Computed values

InAl<sub>3</sub>S<sub>6</sub> (Cm) by LDA (remark: doubtful) → hole effective mass (harmonic mean over directions) 1.049 m_e
K4SnS4 (P-43m), -1.5% biaxial strain in the (001) plane by RPBE (remark: doubtful) → hole effective mass (harmonic mean over directions) 6.004 m_e
SnGa<sub>4</sub>Se<sub>7</sub> (Pc) by PBEsol (remark: doubtful) → hole effective mass (harmonic mean over directions) 1.396 m_e
Rb2Au2I5Cl (Cm), -3% biaxial strain in the (100) plane by LDA (remark: doubtful) → hole effective mass (harmonic mean over directions) 0.275 m_e
As, 2D form, in-plane uniaxial ε = +2%, ⊥ shortest lattice translation by LDA (remark: doubtful: the gap is so narrow that the bands may be inverted) → hole effective mass (harmonic mean over directions) 0.057 m_e
MgZn<sub>2</sub>Te<sub>3</sub> (Imm2) by mBJ → hole effective mass (harmonic mean over directions) 0.380 m_e
InAlPAs (Pmm2), +1% uniaxial deformation along [100] by PBEsol → hole effective mass (harmonic mean over directions) 0.177 m_e, energy relative to the unstrained structure 0.689 meV per atom, uniaxial stress σ (positive in tension) 0.933 GPa
YAlSi<sub>2</sub>O<sub>7</sub> (C2/m) by PBE (remark: doubtful) → hole effective mass (harmonic mean over directions) 2.463 m_e
Ga<sub>3</sub>AlP<sub>4</sub> (Cm), under biaxial strain of -2% in the (010) plane by MS2 → hole effective mass (harmonic mean over directions) 0.286 m_e
MgZn<sub>7</sub>O<sub>8</sub> (P3m1) by PBEsol → hole effective mass (harmonic mean over directions) 0.564 m_e
Cs2LaYZn2Te6 (C2/m), -1% uniaxial strain along [001] by PBE → hole effective mass (harmonic mean over directions) 0.421 m_e, energy relative to the unstrained structure 0.593 meV per atom, uniaxial stress σ (positive in tension) -0.486 GPa
LiAg<sub>3</sub>I<sub>4</sub> (C2/m) by GFN1-xTB (tight binding) (remark: doubtful) → hole effective mass (harmonic mean over directions) 0.475 m_e